First-principles data

PmNbO4 (C2/c) by r2SCAN, quasi-harmonic to first order => α_V/3 at 300 K (r2SCAN) 13.1 ×10⁻⁶ K⁻¹, r²SCAN mean coefficient of linear thermal expansion (CLTE) between 300 and 1000 K 14.2 ×10⁻⁶ K⁻¹, r2SCAN Grüneisen parameter γ at 300 K 1.91, α_V B_T (300 K, r²SCAN) 4.59 MPa/K
thorium(IV) selenide (ThSe2) (Fm-3m) by r2SCAN, quasi-harmonic to first order => α_V/3 at 300 K (r2SCAN) 10.4 ×10⁻⁶ K⁻¹, r²SCAN mean coefficient of linear thermal expansion (CLTE) between 300 and 1000 K 10.6 ×10⁻⁶ K⁻¹, r2SCAN Grüneisen parameter γ at 300 K 1.73